Calculated properties

1. InSn3 in Fm-3m, under uniaxial strain of +1.6% in the [111] direction: GGA-PBEsol (remark: doubtful) average Fermi velocity 10.52 10⁵ m/s
2. ZrHfN2 in P-6m2: LDA (VWN) (remark: doubtful) average Fermi velocity 4.791 10⁵ m/s
3. ScBN2 in P-6m2: DFT-LDA average Fermi velocity 2.111 10⁵ m/s
4. NiZn in P-6m2: DFT-LDA (remark: doubtful) average Fermi velocity 4.370 10⁵ m/s